DFT results

TlV5Se8 [Cm] by r2SCAN (remark: the magnetic order is undecided) => net magnetization 0.71 μ_B/atom
Mn2Ni5Ge [Pbam] by PBEsol => average phonon-limited current spin polarization 77 %, max. current spin polarization P_max over all directions (e–ph scattering only) 83 %, unsigned mean current spin polarisation with phonon scattering alone 77 %, electrical resistivity due to phonon scattering at 300 K along the least resistive direction 10.70 μΩ cm
YAgTe2 [P-42_1m] by at 0 K, r²SCAN+rVV10 => largest component of the clamped Pockels tensor 0.90 pm/V, maximum clamped electro-optic figure of merit n³r 26.7 pm/V, clamped (n³r/ε)_max with ε along the field 1.51 pm/V
Na6Ni3MnSb2O12 [P2] by r²SCAN+U (remark: without LO-TO splitting) => top zone-centre optical mode 623 1/cm
Y3Ge5 [Fdd2] by anisotropic Eliashberg theory in r²SCAN => superconducting transition temperature from anisotropic Eliashberg theory with the r2SCAN functional 5.5 K
CaTm2Te4 [P2/m] by r2SCAN => bulk modulus K 36 GPa
Tl4SnSe4 [P2_1/c] by HSE06 => computed minimum direct energy gap 1.72 eV; vs experiment: band gap = 1.5 eV
Tl2Nb3Cl9 [C2/m] by HSE06, with r²SCAN's spin-orbit correction => computed photodiode band gap 1.47 eV
BiTaO4 [Pnna] by r2SCAN => electronic part of the relative permittivity at the r²SCAN level 5.35
Zr3ZnO [Cmcm] by phonons alone in r²SCAN, at 300 K => conduction-electron mean free path at 300 K calculated with r2SCAN plus any correction for spin-orbit interaction 3.0 nm, resistivity due to electron-phonon scattering at 300 K 55.21 μΩ cm
Sr2Hf3O8 [C2/m], gap: HSE06, wavelength: 589, thickness: 500 by r²SCAN with independent particles and HSE06's gap, where absorption reaches 1 per μm (remark: by direct transitions alone, 0.27 eV above the indirect gap) => optical absorption edge taken at α = 1 μm⁻¹ 6.22 eV
HoMgSn(112) slab [I4/mmm] by r2SCAN => E_surf 0.94 J m⁻²
CaSiTeO6 [P312], (11-22) surface by r2SCAN => E_surf 1.19 J m⁻²
Mg2NiNb2O8 [C2/c] by r2SCAN (remark: the magnetic order is undecided) => net magnetization 0.15 μ_B/atom
LaY3Mn4Si4 [P4mm] by r2SCAN => net magnetization 0.00 μ_B/atom
GeIBr [R-3m] by HSE06+D3 => computed band gap E_g 2.79 eV